Calculated properties

monoclinic Rb<sub>2</sub>Te<sub>5</sub> (space group #12); r2SCAN; ΔE<sub>f</sub> -0.65 eV atom⁻¹
tetragonal Rb<sub>5</sub>AuO<sub>2</sub>Te (space group #123); r2SCAN; density ρ 4.248 g/cm^3; mean nearest-neighbour distance 2.662 Å; a-axis length 5.674 Å; unit-cell edge length c 9.517 Å; average distance from the Rb site to its 2 nearest neighbors 2.827 Å
monoclinic Al<sub>2</sub>Hf<sub>2</sub>O<sub>7</sub> (space group #12); BLYP (remark: doubtful: it includes the strain energy of another functional's geometry); ΔE<sub>f</sub> -3.32 eV atom⁻¹
triclinic In<sub>2</sub>IClBr<sub>4</sub> (space group #1); B1WC (remark: doubtful: it includes the strain energy of another functional's geometry); InClBr<sub>2</sub>–InIBr<sub>2</sub> mixing energy (Cm endmembers as reference) -0.253 meV atom⁻¹
IrPt2Cu (space group Pmmm); PBEsol; V/N 14.0 Å³ per atom
rhombohedral SrCaF<sub>2</sub> (space group #166); r2SCAN (remark: doubtful); mean Fermi velocity ⟨v<sub>F</sub>⟩ 2.862 10⁵ m/s
tetragonal Mg<sub>2</sub>Y<sub>3</sub>Lu (space group #123); MACE-MPA-0 (machine-learned potential); elastic stiffness constant C<sub>44</sub> 39.40 GPa; Voigt-Reuss-Hill Poisson ratio ν<sub>VRH</sub> 0.269; longitudinal wave velocity of the polycrystalline aggregate 3.660 km/s; transverse wave speed c<sub>T</sub> in a polycrystalline solid 2.058 km/s; elastic-constant Debye temperature T<sub>D</sub> 222.2 K
BaPb3O4 (space group I4mm); r2SCAN (remark: doubtful: it relaxed to a cell whose proportions differ from the given one's by over 8%); ΔE<sub>f</sub> -1.61 eV atom⁻¹
trigonal Zr<sub>2</sub>SSe<sub>2</sub>Te (space group #156), same cell size and shape as Sn<sub>2</sub>SSe<sub>2</sub>Te; r2SCAN+D3(BJ); mean nearest-neighbour distance 2.691 Å; average distance from the Zr site to its 6 nearest neighbors 2.721 Å
monoclinic Ba<sub>2</sub>PbSnSe<sub>3</sub>S (space group #6), under uniaxial strain of +2% in the [001] direction, other dimensions fixed; DD-r2SCANH; theoretical E<sub>g</sub>^dir 2.171 eV
MgZrPd2 (space group Fm-3m); r2SCAN; theoretical bandgap 0.00 eV
trigonal GaAl<sub>2</sub>P<sub>3</sub> (space group #156), P = 0.5 GPa; r2SCAN; V/N 20.3 Å³ per atom